DFT results

## Sr2GaAlTe5 (Cmc21)
r2SCAN+rVV10 results
non-polar reference's energy above the crystal: 113 meV/atom

## SrAlSiH (P3m1)
DFT-r2SCAN results
non-polar reference's energy above the crystal: 70.8 meV/atom

## Ba2TaMoN5 (Cmc21)
DFT-r2SCAN results
non-polar reference's energy above the crystal: 462 meV/atom

## AuAsS (Pca21)
r2SCAN+rVV10 results
non-polar reference's energy above the crystal: 135 meV/atom

## RuAsP (Pmn21)
DFT-r2SCAN results
non-polar reference's energy above the crystal: 621 meV/atom

## rhombohedral potassium iodate
DFT-r2SCAN results
non-polar reference's energy above the crystal: 231 meV/atom

## Ho3CuSiS7 (P63)
DFT-r2SCAN results
non-polar reference's energy above the crystal: 303 meV/atom

## YZrO3 (C2)
DFT-r2SCAN results
non-polar reference's energy above the crystal: 192 meV/atom

## BaMgTe2O7 (Ama2)
DFT-r2SCAN results
non-polar reference's energy above the crystal: 180 meV/atom

## 24R-silicon carbide (R3m)
DFT-r2SCAN results
non-polar reference's energy above the crystal: 462 meV/atom

## Rb2Se3 (Cmc21)
r2SCAN+rVV10 results
non-polar reference's energy above the crystal: 101 meV/atom

## AgBiCr4O14 (I4)
DFT-r2SCAN results
non-polar reference's energy above the crystal: 514 meV/atom